Calculations on the reaction N-SiH2Cl* + H → N-SiH2* + HCl (ligand's removal by a hydrogen atom; following N-H* + SiH2Cl2 → N-SiH2Cl* + HCl; the grafted Si is bonded to one NH of the surface) on beta-Si3N4 (0001) surface, 6.0 NH2/nm² + 6.0 NH/nm² (slab model with a 1.50 nm² lateral cell) with rev-vdW-DF2//r2SCAN+rVV10 (remark: not checked against measurements; a lower path may exist) yield an Ea from the adsorbed state of 0.54 eV, an ETS relative to separated reactants of 0.35 eV, a reverse barrier from the adsorbed products of 0.27 eV and an overall energy barrier including desorption (largest rise from any state to a later one) of 0.54 eV.
With r2SCAN+rVV10 on rescaled r2SCAN geometries, we obtain for hydrogen trapped by the boron vacancy in HfB2 in P6/mmm, #191 (H coordination: 1 B, incl. E_f(V_B) vs. elemental B, H source: H2 gas) (remark: not checked against measurements) a heat of solution without zero-point correction of 2.70 eV and a solution energy E_sol with r²SCAN ZPE of 2.75 eV.
With LAK on r2SCAN geometries, we obtain for an O atom (bonded to 1 In and 2 Ga; 3.99 Å from the defect) at interstitial H (charge -1; as a hydroxyl; nearest metals Ga at 2.4 Å, Ga at 2.6 Å, In at 2.7 Å, Ga at 2.9 Å and In at 2.9 Å) in amorphous In-Ga oxide (In:Ga = 1:2) (remark: such values missed their lab check; a learned potential made the glass; metals trap two of the electrons, and in HSE06 such forms are almost never as stable as charge +1; includes a lasting rearrangement of the glass) a C_Q(¹⁷O) of 5.70 MHz.
Calculations on a Ge vacancy (charge -2; 4.9 Å into the Si0.5Ge0.5 from the interface; nearest its centre are Si at 1.2 Å, Si at 2.1 Å and Ge at 2.1 Å) in a stack of fully strained Si0.5Ge0.5 epilayer on (001)-oriented silicon with PBEsol on HSE06 geometries (remark: atoms' shifts narrowly missed their lab check; one small model of the interface) yield an initial-state Si 2p binding energy shift due to the defect, for a single atom 1.2 Å from the defect centre of 0.43 eV, an initial-state Si 2p binding energy shift due to the defect, for a single atom 2.1 Å from the defect centre of -0.49 eV, a defect-induced initial-state Ge 2p binding-energy shift for one atom 2.1 Å from the defect center (lower-valued of 2 site types at that distance) of -0.65 eV, a defect-induced Ge 2p core-level binding energy shift (initial-state approximation, single atom at 2.1 Å from the defect centre, higher-valued of 2 groups there) of -0.59 eV, a change in Ge 2p binding energy on introducing the defect (initial-state model, 2-atom average at 3.5 Å from the defect centre) of -0.56 eV and an initial-state Si 2p binding energy shift due to the defect, for a single atom 3.5 Å from the defect centre of -0.42 eV.
With r2SCAN, we obtain for an O–C defect pair (O(C)–C(Si)) in 3C-SiC (3C polytype, charge +1, C3v symmetry, local vibrational mode: the highest of 2, mostly of atoms other than the defect's C and O, in a phonon gap) (remark: its lab check passed, but had no case like this) a harmonic frequency ω of 717 1/cm and a vibrational frequency in the harmonic approximation with the defect's C labelled as ¹³C rather than ¹²C of 716 1/cm.
With r2SCAN, we obtain for GaP (F-43m) with Te on 3.12% of the P sites (7.7×10²⁰ cm⁻³) (periodic array of neutral dopants, at the undoped r2SCAN lattice) (remark: not checked against measurements) a Δ_SOC(EF − EC) for the undoped host with rigid bands at the same electron concentration n of 0.000 eV.
Calculations on Al on Si's site next to a vacancy of O in ZrSiO4 in I41/amd (charge 0, spin 1/2, about Cs symmetry, nucleus: O with 1 Al at 1.71 Å and 2 Zr at 2.12 to 2.14 Å, 1.71 Å from the atom with the most spin) with r2SCAN on HSE06 geometries (remark: in a test radical the isotropic part was over 25% off the all-electron value) yield an isotropic ¹⁷O HFCC of -33.3 MHz and an axial component of the ¹⁷O hyperfine tensor, (A∥ − A_iso)/2 of -8.31 MHz.
Calculations on the reaction MoF6 → MoF5* + F* (dissociative adsorption) on Ta(110) clean surface (slab model with a 1.23 nm² lateral cell) with r2SCAN+rVV10 (remark: not checked against measurements; the path was followed in a higher electronic state) yield an E_ads before reaction (negative = bound) of -4.00 eV.
Calculations on WO2(C3H4O3)(OH)(H2O)⁻ (aq) (octahedral, singlet, ligand bound by 1 alcohol O and 1 carboxyl O; ligand, in any protonation state: L-lactate) with B3LYP-D4/C-PCM with 12 explicit outer waters yield a mean W–O bond length to the ligand's alcohol group of 1.986 Å, an average W–O(carboxyl) bond length of 2.177 Å, a mean distance from tungsten to its oxo oxygen atoms of 1.753 Å, a mean W–O(hydroxido) bond length of 1.916 Å, a mean tungsten–oxygen distance for inner-sphere water ligands of 2.298 Å and a number of solute–outer water hydrogen bonds with the solute as donor of 3.
With optB88-vdW//rev-vdW-DF2, we obtain for the dissociation of Si3H8* into SiH3SiH2* and SiH3* on the Si-terminated CoSi2(111) slab precovered by PF3 at 1.8 per nm² (slab area 1.12 × 10⁻¹⁴ cm² per cell) (remark: not checked against measurements; an adsorbed state may be short-lived) a reaction energy for separately adsorbed reactants and products of -0.96 eV.
With harmonic transition-state theory on RPBE//rev-vdW-DF2, we obtain for the reaction H2* → 2 H* on Rh(211) precovered with 2.8 CH2CHCH2 per nm² (1.07 nm² cell) (remark: the barrier may be too high, as the path starts above the reactants' lowest state) a log10 of the reverse reaction rate per site in s⁻¹ at unit coverages and 300 °C of 5.8 and a log10 of the unblocked reaction probability per gas-surface encounter at 300 °C (no blocking by the layer) of -4.7.
With HISS, we obtain for an O vacancy in the near-interface region of SiO2 on strained Si0.75Ge0.25(110) (matched to Si) (a-SiO2 side, 0.7 Å from interface 1, site with 2 Si nearest neighbors) (remark: one site in one model; shallow levels aren't counted) a q (E_VBM ≤ EF ≤ E_CBM, Si0.75Ge0.25) of 0.00 e.
Calculations on an Y–Ta defect pair (Y(Hf)–Ta(Hf)) in ordered Hf0.5Zr0.5O2 in Pc, #7 (polar orthorhombic phase, Hf and Zr in alternate (001) planes, charge +1, spin 1/2, about C1 symmetry, nucleus: Hf with 7 O at 2.03 to 2.22 Å, 2.21 Å from the atom with the most spin) with HSE06 (remark: a lower, rearranged state exists; the isotropic part lacks core polarization) yield a smallest-magnitude principal value of the ¹⁷⁷Hf hyperfine tensor of -21.0 MHz, a ¹⁷⁷Hf HFC principal value Aii (second largest in magnitude) of -22.4 MHz and a hafnium-177 hyperfine interaction tensor eigenvalue farthest from zero of -23.9 MHz.
With HSE06, we obtain for H_i point defect near the interface of a-La2O3 on a-SiO2 (2.8 Å from interface 1 in a-La2O3, coordinated by 1 La and 1 O in the +1 charge state and by 4 La in the -1 charge state) (remark: one site in one model; the H stays a proton, with its electrons on the stack's own atoms; this method missed its lab check) a Fermi-contact term A_iso for La-139, atom of highest spin density, q = 0 of 149.0 MHz.
Calculations on a C atom (in C8H20N2Si; bonded to N and 3 C; C-N 1.51 Å, C-C 1.52 to 1.53 Å) of reacted SiH2(NHtBu)2 (split into C8H20N2Si (on Ir) and 2 × H (on Ir)) on pristine Ir(111) (θ = 0.63 nm⁻²) with RPBE ΔSCF on r2SCAN+rVV10 geometries (remark: its lab check passed, but had no case like this; other products may be lower) yield a C 1s core-level binding energy relative to EF (calibrated against one experimental peak) of 285.74 eV.
Calculations on a surface Hf atom (bonded to 6 O; 0.9 Å below the adsorbate-free surface's top heavy atom) beside reacted AlMe2(OiPr) (split into C4H10AlO (on Hf and O) and CH3 (on Hf)) on clean (001) face of HfO2 in the monoclinic phase (θ = 0.95 nm⁻²) with PBEsol ΔSCF on r2SCAN+rVV10 geometries (remark: its lab check passed, but had no case like this; the surface is metastable, as it has a lower form; other products may be lower; less sure for a transition metal in a compound) yield a ΔBE(Hf 4f7/2) vs. the substrate peak of 0.10 eV.